Calculated properties

Q: What does PBEsol+DMFT give for the (110) surface of Co2C (space group Pnnm) (9.1 Å film)?
A: The largest lasting moment of a d shell in the paramagnet is 0.898 μB, the largest instantaneous moment of a d shell is 1.555 μB and the mass enhancement of the quasiparticles is 2.103.

Task: estimate the GGA-PBEsol result for LaIr2CoAl4 (space group R-3m).
Answer: density of states within about 0.4 eV of the Fermi level 0.434 states/eV per atom

Q: What does r²SCAN give for Y6AsP4Bi (space group C2/m)?
A: The mean distance from As to its 6 nearest neighbours is 2.909 Å and the mean distance from P to its 6 nearest neighbours is 2.878 Å.

Q: What does GGA-PBEsol give for a (110) slab of RhFeTi4 (space group P4/mmm) (film thickness 6.4 Å)?
A: The work function is 4.16 eV.

Q: What does SOGGA give for the neutral In_{Pt} defect (8-fold site) in In6Pt4Ba (space group P-6m2) (supercell of 33 atoms)?
A: The density of states within about 0.4 eV of the Fermi level is 0.360 states/eV per atom.

Task: estimate the WC result for the neutral V_{Li} defect in tavorite FeLiSO4F (space group P-1) (vs. pure elements, 32 atoms/cell) (remark: doubtful: it includes the strain energy of another functional's geometry).
Answer: defect formation energy 2.32 eV

Task: estimate the PET-MAD-S 1.6+D3(BJ) (machine-learned potential) result for the (11-20) surface of Mg2STe (space group R3m) (8.5 Å film).
Answer: surface energy 0.49 J/m2

Task: estimate the HSE result for AgInBaSSe2 (space group Cmcm).
Answer: energy of formation -1.04 eV/atom